DFT results

CaPtCu in Imma / DFT (r2SCAN) / mean Bader basin volume V_Bader of Ca: 12.9 Å3 / mean Bader basin volume V_Bader of Pt: 24.3 Å3 / mean Bader basin volume V_Bader of Cu: 15.2 Å3